compound & space group & system & method & remark & κ$_{lat}$ at 300 K with the defect modeled as a pure force-constant perturbation [W m⁻¹ K⁻¹] \\
\hline
4H-silicon carbide & No. 186 & Ir dopant on a C site, 4H phase, Ir displaced from the quasi-cubic C site on relaxation, -1 charge state, 1×10²⁰ defects per cm³, without phonon-electron scattering, isotropic average & HSE06 (partly with r2SCAN force constants) + T-matrix and Boltzmann transport & the same calculation in r2SCAN missed its lab check on dopants that give free carriers; the defect's scattering is probably a little low; from a small supercell, whose images affect the defect strongly & 248 \\